With transition-state theory on optB88-vdW//r²SCAN+rVV10 (no better than guessing on published processes), we obtain for the initial uptake of tricarbonyl(2,3-dimethylbutadiene)ruthenium with no inhibitor on bare TiC(100) versus methylated amorphous SiO2 (a model of SiOCH), with 2.8 Si-CH3 and 1.4 OH per nm² (precursor at 10 Pa) (remark: r2SCAN+rVV10 missed its lab check on sticking probabilities; first steps on ideal surfaces, not a film's selectivity; one patch of a glass that a learned potential made; the limits are for a further step that takes 1 s or no time; the slab may have a lower form; this approach missed its lab check on selectivity; uptake on SiOCH may be too low; uptake on TiC(100) may be too high) a lower limit of lg(r_TiC(100)/r_SiOCH) at 250 °C of 8.7, a lower limit of lg(r_TiC(100)/r_SiOCH) at 350 °C of 5.3, an upper limit of log10 of the uptake rate on TiC(100) over that on SiOCH at 250 °C of 10.5 and an upper limit of log10 of the uptake rate on TiC(100) over that on SiOCH at 350 °C of 11.0.